Computed values

CAM-B3LYP gives C16H11ClO (P1) (ε_biax = -0.5% in the (001) plane) a theoretical minimum direct energy gap of 5.775 eV.
LAK gives CrIr3 (Pm-3m) a heat of formation of -0.25 eV/atom.
PBEsol predicts that K2TeI2Br2 (Pmmn) has a cell volume per atom of 39.0 Å3/atom.
rev-vdW-DF2 gives LuI3 (P63/m) (+3.6% shear strain between [0001] and [11-20]) a hole effective mass m_h* harmonically averaged over directions of 0.446 mₑ, a strain-induced change in total energy of 1.636 meV atom⁻¹ and a shear stress of 0.353 GPa.
EAM (force field) predicts that TiCo (Pm-3m) (remark: not the ground state) has a cell volume per atom of 14.2 Å3/atom.
LDA predicts that B2 MnPd (ε_biax = +2.4% in the (001) plane) (remark: not the ground state; doubtful) has a strain-induced change in total energy of -2.185 meV atom⁻¹.
HSE06 predicts that CaIrGeSn (Cmc2_1) (at 2 GPa) has a cell volume per atom of 19.9 Å3/atom.
HSE06@PBE predicts that a two-dimensional crystal of InTe (lattice parameters set to InSe values) has an ionisation energy of 5.24 eV.
r2SCAN+D3(BJ) predicts that Te2O3F2 (P-1) (uniaxially strained by +1.2% along [100]) has a theoretical minimum direct energy gap of 3.968 eV.
PET-MAD-S 1.6 (machine-learned potential) predicts that Zr3TiC2In2 (P3m1) has a lowest zone-centre optic mode frequency (negative when imaginary) of 57.48 1/cm.
MACE-MPA-0 (machine-learned potential) predicts that CuGaTi2O6 (R3) has a stiffness matrix element C44 of 43.26 GPa, a Poisson's ratio (Hill) of 0.345, a speed of sound (longitudinal, polycrystalline) of 7.080 km s⁻¹, an isotropic aggregate V_S of 3.443 km s⁻¹ and an elastic-constant Debye temperature T_D of 525.0 K.
HSE06 predicts that a two-dimensional crystal of Ge2Bi2S5 has an ionisation energy of 6.19 eV.
PBE+U predicts that RbK2CoF5 (P4/mbm) has a cell volume per atom of 18.7 Å3/atom.
PBEsol gives In5Te6 (C2/m) (ε_biax = -4.5% in the (010) plane) a theoretical energy gap of 0.00 eV.
r2SCAN gives Ba2PtHgN (P4/mmm) a cell volume per atom of 26.5 Å3/atom.
HSE06 gives Sc2Se2Te (Immm) (ε_biax = -0.5% in the (001) plane) a theoretical minimum direct energy gap of 2.088 eV, a hole effective mass m_h* harmonically averaged over directions of 0.246 mₑ, a strain-induced change in total energy of 0.527 meV atom⁻¹ and an average in-plane normal stress (+ tensile, − compressive) of -0.629 GPa.
r2SCAN gives TiSi3NbC5 (P3m1) (-1% uniaxial strain along [0001]) a unit cell dimension a of 3.191 Å, a unit-cell parameter c of 13.18 Å, a theoretical density of 4.075 g/cc, a mean nearest-neighbour (NN) spacing of 1.923 Å, a d_min(Nb–first shell) of 2.015 Å and a maximum distance from Nb to its first-shell neighbors of 2.158 Å.
r2SCAN predicts that TiCoRhSi (Cmmm) (at 10 GPa) has a unit cell dimension a of 5.424 Å, a lattice parameter b of 6.595 Å, a unit-cell parameter c of 10.84 Å, a theoretical density of 8.148 g/cc, a mean nearest-neighbour (NN) spacing of 2.515 Å and a d_min(Si–first shell) of 2.495 Å.
r2SCAN predicts that Rh2GeAs (Pmc2_1) has a unit cell dimension a of 3.577 Å, a lattice parameter b of 6.172 Å, a unit-cell parameter c of 5.555 Å, a theoretical density of 9.569 g/cc and a mean nearest-neighbour (NN) spacing of 2.441 Å.
rVV10 predicts that NO2 (P-1) (at 4.5 GPa) (remark: doubtful) has a CBM effective mass of 1.82 mₑ.
PBE0 gives Ag2SnSe3 (Cmc2_1) (ε_biax = -4.5% in the (001) plane) (remark: doubtful: the k-points may have missed a band edge, or a crossing of bands) a theoretical energy gap of 1.19 eV. Experiment gives unstrained Ag2SnSe3 (phase not stated) a band gap of 0.81 eV (293 K, photoelectric measurements).
HSE06 gives BaLuTe2F (P4/mmm) a unit cell dimension a of 5.943 Å, a unit-cell parameter c of 4.352 Å, a theoretical density of 6.337 g/cc and a mean nearest-neighbour (NN) spacing of 2.795 Å.
SevenNet-0+D3(BJ) (machine-learned potential) predicts that Li2PtCl6 (Fm-3m) (remark: without LO-TO splitting) has a highest Γ-point phonon frequency of 381 1/cm.
optB88-vdW gives Ca2ZnNSb (P2_1/m) (ε_biax = -1% in the (100) plane) a strain-induced change in total energy of 1.555 meV atom⁻¹ and an average in-plane normal stress (+ tensile, − compressive) of -1.119 GPa.
CHGNet 0.3.0 (machine-learned potential) predicts that brookite TiO2 (Pbca) (ε_biax = +0.75% in the (001) plane) has a strain-induced change in total energy of 0.879 meV atom⁻¹ and an average in-plane normal stress (+ tensile, − compressive) of 1.651 GPa.
PBEsol gives FeCo2Ni2 (R3m) (-1.5% biaxial strain in the (0001) plane) a cell volume per atom of 10.3 Å3/atom.
r2SCAN predicts that Sc4FeZn3 (P4/mmm) has a bulk modulus of 91 GPa.
HSE06 predicts that LuMn2Sn2 (I4/mmm) (-4.5% (100) biaxial strain, out-of-plane dimension fixed) (remark: not the ground state; doubtful) has a net magnetization of 0.00 μ_B/atom.
TASK gives Ba2CdSe2F2 (P-4m2) a hole effective mass m_h* harmonically averaged over directions of 1.100 mₑ and a median optical transition energy of 7.477 eV.
PBEsol gives MnAuIn (I4mm) (remark: without LO-TO splitting) a highest Γ-point phonon frequency of 186 1/cm.
PBEsol predicts that LaHgPb (P6_3mc) has a heat of formation of -0.52 eV/atom.
PET-OMat-S (machine-learned potential) predicts that Mo4VN4 (I4/m) has a heat of formation of -0.47 eV/atom.